First-principles data

| compound | space group | case | functional | remark | result |
|---|---|---|---|---|---|
| wurtzite AlN | P63mc | Ti on Al's site next to Zr on Al's site, in its lowest form at each charge | hybrid DFT (HSE06) | not checked against measurements | defect level E(+1/0) − E_v, hydrostatic strain with ΔV/V₀ = -1.5% 4.080 eV; defect level E(+1/0) − E_v, hydrostatic strain with ΔV/V₀ = +1.5% 4.067 eV; (+1/0) charge transition level above the VBM at -2% biaxial strain in the (001) plane 4.358 eV; (+1/0) charge transition level above the VBM at +2% biaxial strain in the (001) plane 3.799 eV; CTL (+1/0) from the valence band edge at -1% strain, [100] uniaxial loading, most favourable orientation 4.132 eV; CTL (+1/0) from the valence band edge at +1% strain, [100] uniaxial loading, most favourable orientation 4.032 eV |
| wurtzite OZn | - | tin-for-zinc substitution neighboring a missing zinc atom, lowest-energy structure taken separately for each charge | hybrid DFT (HSE06) | it may have changed its form; not checked against measurements | defect level E(+1/0) − E_v, hydrostatic strain with ΔV/V₀ = -1.5% 0.481 eV |
| diamond cubic Si | - | substitutional gold atom neighboring a lithium interstitial defect, lowest-energy structure taken separately for each charge | hybrid DFT (HSE06) | the spin is unsure | defect level E(0/-1) − E_v, hydrostatic strain with ΔV/V₀ = -1.5% 0.737 eV; defect level E(0/-1) − E_v, hydrostatic strain with ΔV/V₀ = +1.5% 0.742 eV; defect level (0/-1) above E_v with -2% biaxial strain in the (001) plane, in the energetically preferred orientation 0.685 eV; defect level (0/-1) above E_v with +2% biaxial strain in the (001) plane, in the energetically preferred orientation 0.539 eV; CTL (0/-1) from the valence band edge at -1% strain, [110] uniaxial loading, most favourable orientation 0.636 eV; CTL (0/-1) from the valence band edge at +1% strain, [110] uniaxial loading, most favourable orientation 0.725 eV |
| m-HfO2 | - | lutetium-for-hafnium substitution neighboring a tungsten-for-hafnium substitution, lowest-energy structure taken separately for each charge | hybrid DFT (HSE06) | the supercell may bias an open shell's anisotropy; not checked against measurements | defect level E(+1/0) − E_v, hydrostatic strain with ΔV/V₀ = -1.5% 3.072 eV; defect level E(+1/0) − E_v, hydrostatic strain with ΔV/V₀ = +1.5% 3.043 eV; (+1/0) charge transition level above the VBM at -2% biaxial strain in the (001) plane 3.166 eV; (+1/0) charge transition level above the VBM at +2% biaxial strain in the (001) plane 3.027 eV; thermodynamic transition level ε(+1/0) relative to the valence band maximum, uniaxial stress along [100] giving -1% strain 3.080 eV; thermodynamic transition level ε(+1/0) relative to the valence band maximum, uniaxial stress along [100] giving +1% strain 3.010 eV |
| quartz (O2Si) | P3221, No. 154 | aluminum-for-silicon substitution neighboring a magnesium-for-silicon substitution, lowest-energy structure taken separately for each charge | hybrid DFT (HSE06) | the pair may not be bound; the supercell may bias an open shell's anisotropy; depends on the cell's size; its two charges lie on unlike sites or axes; not checked against measurements | defect level E(-1/-2) − E_v, hydrostatic strain with ΔV/V₀ = -1.5% 3.366 eV; defect level E(-1/-2) − E_v, hydrostatic strain with ΔV/V₀ = +1.5% 3.426 eV; (-1/-2) charge transition level above the VBM at -2% biaxial strain in the (001) plane 3.264 eV; (-1/-2) charge transition level above the VBM at +2% biaxial strain in the (001) plane 3.536 eV; CTL (-1/-2) from the valence band edge at -1% strain, [100] uniaxial loading, most favourable orientation 3.390 eV; CTL (-1/-2) from the valence band edge at +1% strain, [100] uniaxial loading, most favourable orientation 3.429 eV |
| theta-Al2O3 | - | fluorine-for-oxygen substitution neighboring a fluorine-for-oxygen substitution, lowest-energy structure taken separately for each charge | hybrid DFT (HSE06) | the supercell may bias an open shell's anisotropy; not checked against measurements | defect level E(0/-1) − E_v, hydrostatic strain with ΔV/V₀ = -1.5% 6.233 eV; defect level E(0/-1) − E_v, hydrostatic strain with ΔV/V₀ = +1.5% 6.121 eV; (0/-1) charge transition level above the VBM at -2% biaxial strain in the (001) plane 6.061 eV; (0/-1) charge transition level above the VBM at +2% biaxial strain in the (001) plane 6.290 eV; thermodynamic transition level ε(0/-1) relative to the valence band maximum, uniaxial stress along [100] giving -1% strain 6.184 eV; thermodynamic transition level ε(0/-1) relative to the valence band maximum, uniaxial stress along [100] giving +1% strain 6.164 eV |
| O4SiZr | I41/amd, No. 141 | fluorine-for-oxygen substitution neighboring a missing oxygen atom, lowest-energy structure taken separately for each charge | hybrid DFT (HSE06) | not checked against measurements | defect level E(+3/+1) − E_v, hydrostatic strain with ΔV/V₀ = -1.5% 3.233 eV; defect level E(+3/+1) − E_v, hydrostatic strain with ΔV/V₀ = +1.5% 3.401 eV; (+3/+1) charge transition level above the VBM at -2% biaxial strain in the (001) plane 3.176 eV; (+3/+1) charge transition level above the VBM at +2% biaxial strain in the (001) plane 3.428 eV; CTL (+3/+1) from the valence band edge at -1% strain, [100] uniaxial loading, most favourable orientation 3.287 eV; CTL (+3/+1) from the valence band edge at +1% strain, [100] uniaxial loading, most favourable orientation 3.353 eV |
| β-N4Si3 | - | carbon-for-silicon substitution neighboring a hafnium-for-silicon substitution, lowest-energy structure taken separately for each charge | hybrid DFT (HSE06) | the supercell may bias an open shell's anisotropy; its two charges lie on unlike sites or axes; not checked against measurements | defect level E(+1/0) − E_v, hydrostatic strain with ΔV/V₀ = -1.5% 0.657 eV; defect level E(+1/0) − E_v, hydrostatic strain with ΔV/V₀ = +1.5% 0.747 eV; (+1/0) charge transition level above the VBM at -2% biaxial strain in the (001) plane 0.703 eV; (+1/0) charge transition level above the VBM at +2% biaxial strain in the (001) plane 0.726 eV; CTL (+1/0) from the valence band edge at -1% strain, [100] uniaxial loading, most favourable orientation 0.748 eV; CTL (+1/0) from the valence band edge at +1% strain, [100] uniaxial loading, most favourable orientation 0.673 eV |